Computed values

Compound & Case & Method & Zero phonon line (electron capture at charge 0) [eV] & Relaxation energy (electron capture at charge 0) [eV] & Mean phonon energy (electron capture at charge 0) [meV] & Lower bound on the Huang Rhys factor (electron capture at charge 0) & Classical barrier to nonradiative capture (electron capture at charge 0) [eV] & Emission peak if radiative (electron capture at charge 0) [eV] \\
\hline
cubic BN & B-site Au & HSE06 hybrid DFT & 3.12 & 0.45 & 122 & 3.7 & 3.99 & 2.67 \\